DFT results

Task: estimate the DFT (r2SCAN) result for Zr4Fe4Si7 (I4/mmm).
Answer: bulk elastic modulus 158 GPa

Task: estimate the DFT (r2SCAN) result for sodium sulphite (#147).
Answer: bulk elastic modulus 47 GPa

Q: What does r2SCAN's bands fitted to HSE06's (with spin-orbit coupling) give for AcAs (#225)?
A: The E<sub>g</sub> used (HSE06+SOC) is 0.27 eV.

Task: estimate the Boltzmann equation in the hybrid HSE06 result for iron trialuminide (#136).
Answer: HSE06 BTE fraction of phonon thermal conductivity arising from intermode tunneling at 300 K 3.74 %, lattice thermal conductivity anisotropy ratio κ<sub>max</sub>/κ<sub>min</sub> at 300 K (BTE, HSE06) 1.24, lattice thermal conductivity along the least conductive direction at 300 K (BTE, HSE06) 8.92 W/m·K, HSE06 average phonon linewidth-to-frequency ratio at 300 K 1.0 % and directionally averaged HSE06 κ<sub>L</sub> at 300 K 10.34 W/m·K
In experiments on FeAl3 (C2/m), the thermal conductivity is 7.95 W/(m K) (thin reaction layer between steel and cast Al).

Q: What does DFT (r2SCAN) give for Mg<sub>4</sub>TeSe<sub>3</sub> (#160)?
A: The ρ is 3.42 g/cc, the E<sub>compound</sub> − E<sub>competing</sub> phases is 24 meV per atom and the cohesive energy is 3.43 eV atom⁻¹.

Task: estimate the r2SCAN+rVV10 result for PtCs<sub>2</sub>Te<sub>2</sub> (#71).
Answer: formation energy per atom -0.98 eV atom⁻¹

Task: estimate the r2SCAN+rVV10 result for magnesium aluminum oxide spinel.
Answer: formation energy per atom -3.30 eV atom⁻¹
In the lab, it shows a formation enthalpy of -553 kcal/mol, or -3.43 eV/atom (spinel, 298 K).

Q: What does DFT (r2SCAN) give for Ru<sub>2</sub>Ba<sub>3</sub>O<sub>7</sub> (#139)?
A: The formation energy per atom is -2.19 eV atom⁻¹.

Task: estimate the r2SCAN+rVV10 result for Y<sub>2</sub>PbO<sub>2</sub> (#139).
Answer: ρ 6.81 g/cc, E<sub>compound</sub> − E<sub>competing</sub> phases -24 meV per atom, cohesive energy 6.34 eV atom⁻¹ and total DOS at the Fermi energy 0.24 per eV per atom

Q: What does DFT (r2SCAN) give for Bi<sub>2</sub>Sn<sub>2</sub>Mg (#36)?
A: The ρ is 7.45 g/cc, the E<sub>compound</sub> − E<sub>competing</sub> phases is 157 meV per atom, the cohesive energy is 2.51 eV atom⁻¹ and the total DOS at the Fermi energy is 0.29 per eV per atom.

Task: estimate the DFT (r2SCAN) result for LiH (Fm-3m).
Answer: calculated band-gap energy 3.63 eV

Q: What does DFT (r2SCAN) give for Bi<sub>2</sub>Ba<sub>2</sub>CsO<sub>7</sub> (#139)?
A: The spin polarization P of the electric current (P < 0 for minority spin) is 0.00 %, the minimum plasma energy ħω_p over all directions is 0.41 eV, the maximum plasma frequency over all directions is 2.65 eV, the ρ<sub>0λ</sub> is 64.2 10⁻¹⁶ Ω m², the resistivity–mean free path product along the most favorable axis is 44.7 10⁻¹⁶ Ω m² and the ρ<sub>0λ</sub> along the worst transport axis is 517.8 10⁻¹⁶ Ω m².

Task: estimate the r2SCANh result for Lu<sub>4</sub>As<sub>2</sub>O<sub>9</sub> (#1).
Answer: formation energy per atom -2.87 eV atom⁻¹

Q: What does r2SCAN, with independent particles give for AlCoFe<sub>6</sub> (#166) (gap: HSE06)?
A: The layer thickness d (OD = 3, λ = 193 nm) is 74 nm, the optical constant n of the film at a wavelength of 193 nm is 1.42 and the optical constant k of the film at 193 nm is 1.48.

Task: estimate the DFT (r2SCAN) result for CuPdHf<sub>4</sub> (#123).
Answer: principal plasma energy ratio ħω_p,mid/ħω_p,max 1, solar absorptivity of a planar surface 42 %, luminous transmittance in daylight (10 nm film) 20 %, plasmonic figure of merit −ε′/ε″ at 633 nm 0.00, spectral reflectance at 633 nm 53 % and polarization-dependent reflectance difference (633 nm) 5 points

Q: What does r2SCAN+rVV10 give for Bi4Te5S (Cm)?
A: The aa component of the lattice thermal conductivity tensor at 300 K (BTE with r2SCAN force constants) is 0.48 W/m·K, the lattice thermal conductivity along the b axis at 300 K (BTE, r2SCAN) is 1.42 W/m·K, the lattice thermal conductivity along the c axis at 300 K (BTE, r2SCAN) is 1.35 W/m·K, the Λ<sub>50</sub> at 300 K (phonon BTE, r2SCAN) is 29.3 nm, the lattice contribution to the thermal conductivity at 300 K (directional average, single isotope per element, r2SCAN + BTE) is 1.07 W/m·K and the relative weight of four-phonon processes in the scattering of heat-conducting phonons at 300 K (r2SCAN Boltzmann transport) is 9.1 %.

Task: estimate the HSE06, with r2SCAN's spin-orbit correction result for Ga4SnSb2Se (I-42m).
Answer: calculated band gap energy E<sub>g</sub> of the photodiode material 0.56 eV

Q: What does DFT (r2SCAN) give for AgMg<sub>2</sub>Sc<sub>2</sub> (#139)?
A: The r2SCAN square-wire resistivity ρ (w = 8 nm, T = 300 K, any SOC correction included) is 36.3 μΩ cm, the electron transport relaxation time τ<sub>tr</sub> at 300 K (Drude model, r2SCAN, incl. any SOC correction) is 9.4 fs, the r2SCAN Ziman electron-phonon resistivity at 77 K, SOC-corrected where applicable is 6.31 μΩ cm, the plasma frequency (r2SCAN, with any SOC correction) is 4.09 eV, the relative temperature coefficient of the electron-phonon resistivity, d(ln ρ)/dT, at 300 K is 0.349 % per K and the r2SCAN electrical resistivity anisotropy ratio (max/min, including any SOC correction) is 1.58.

Task: estimate the DFT (r2SCAN) result for V<sub>3</sub>PaO<sub>6</sub>(11-20) surface (#146).
Answer: E<sub>surf</sub> 1.51 J/m²

Task: estimate the hybrid DFT (HSE06) result for GdLiTe<sub>2</sub> (#166).
Answer: calculated minimum direct energy gap 1.84 eV

Task: estimate the Boltzmann equation in r2SCAN+U result for tetragonal copper(II) chromite (#141).
Answer: coherence fraction κ<sub>C</sub>/κ<sub>L</sub> at 300 K (r2SCAN+U, BTE) 8.00 % and mean relative phonon linewidth at 300 K (BTE, r2SCAN+U) 2.60 %

Q: What does hybrid DFT (HSE06) give for Lu<sub>6</sub>Ca<sub>2</sub>SrO<sub>12</sub> (#174)?
A: The calculated band-gap energy is 4.65 eV.

Q: What does DFT (r2SCAN) give for Cd<sub>2</sub>PdCa (#62)?
A: The modulus of rigidity is 22 GPa and the E is 60 GPa.

Q: What does r2SCAN+U give for FeNi<sub>2</sub>SbO<sub>6</sub> (#146)?
A: The modulus of rigidity is 87 GPa and the E is 227 GPa.